DFT results

We ran MACE-MPA-0 (machine-learned potential) on rhombohedral PbSi6C4Ge3 (space group R3m) (remark: doubtful: it relaxed to a cell whose proportions differ from the given one's by over 8%) and found that its C44 is 14.73 GPa.
We ran MACE-MPA-0+D3(BJ) (machine-learned potential) on MgSiO3 (space group R32) and found that its C44 is 126.8 GPa.